formula & system & method & remark & log10 of the zero-point-corrected forward rate per second (at 125 °C) & log10 of the zero-point-corrected forward rate per second (at 400 °C) & log10 of the zero-point-corrected reverse rate per second (at 125 °C) & log10 of the zero-point-corrected reverse rate per second (at 400 °C) \\
\hline
regular As-As bond near the Al$_{2}$O$_{3}$/As-terminated GaAs(001) interface & 1.0 Å into the GaAs from interface 1, the upper As-terminated (001) face of GaAs against Al2O3, total charge 0, reaction: As-As + H2 → As-H + H-As & r²SCAN + transition-state theory with a kT/h prefactor & one path at one site in one model; not checked against measurements & -4.1 & 3.1 & 1.4 & 6.3 \\